First-principles data

Q: What does rev-vdW-DF2 give for O incorporated interstitially just under the mixed Ni–Si termination of NiSi(010) (axes b < a < c, the most weakly bound atom of an adsorbed layer of 10.4 O atoms/nm² (6 per cell), with the others left on the surface, most stable site up to 2.15 Å deep) (remark: a whole plane shifted sideways, so it may depend on the slab's size; metastable, as a structure with another adatom moved lies lower)?
A: The height of O above the clean surface's top atoms is -0.66 Å, the distance from O to the nearest Si is 1.69 Å, the distance from O to the nearest Ni is 2.03 Å, the distance from O to the nearest other O of the layer is 2.54 Å and the Bader charge of O is -1.50 e.

Q: What does rev-vdW-DF2 give for the transition state for diffusion of O into the Si-terminated C49-TiSi2(021) surface (axes a < c < b, the most weakly bound atom of an adsorbed layer of 9.8 O atoms/nm² (8 per cell), with the others left on the surface, between its most stable site on the surface and that up to 2.37 Å deep) (remark: the real surface would probably be partly covered by its own adatoms; the layer reconstructs the surface, and other reconstructions may be lower; the highest saddle may be that of a move along the surface)?
A: The height of O above the clean surface's top atoms is 0.32 Å, the distance from O to the nearest Si is 1.68 Å, the distance from O to the nearest Ti is 2.06 Å, the distance from O to the nearest other O of the layer is 2.35 Å and the Bader charge of O is -1.49 e.